Simulation summary

orthorhombic BaTa$_3$Zn$_5$ [Cmce] by DFT-r2SCAN => volume per atom 19.5 Å³/atom
tetragonal Sr$_8$Ti$_7$VN$_{16}$ [P4mm] by DFT-r2SCAN => volume per atom 14.4 Å³/atom
hexagonal SnGe [P6$_3$mc] by DFT-r2SCAN => volume per atom 28.7 Å³/atom
trigonal BiSbS [P$\bar{3}$m1] by r2SCAN+rVV10 => volume per atom 28.6 Å³/atom
triclinic In$_2$NbO$_3$ [P1] by DFT-r2SCAN => volume per atom 16.5 Å³/atom
Mn7Si2O18 [P42/mnm] by r2SCAN+U => volume per atom 8.9 Å³/atom
monoclinic Mn$_5$SiO$_{12}$ [C2/m] by r2SCAN+U => volume per atom 9.0 Å³/atom
orthorhombic YGa$_4$N$_5$ [Pmn2$_1$] by DFT-r2SCAN => volume per atom 12.2 Å³/atom
clinopyroxene CaNiGe$_2$O$_6$ by DFT-r2SCAN => volume per atom 11.7 Å³/atom
Al2MoSe4 [R-3] by r2SCAN+rVV10 => volume per atom 25.6 Å³/atom
orthorhombic BaSrY$_2$S$_5$ [Cmcm] by DFT-r2SCAN => volume per atom 26.6 Å³/atom
tetragonal Mn$_6$FeIr$_4$Ga [I$\bar{4}$m2] by DFT-r2SCAN => volume per atom 13.8 Å³/atom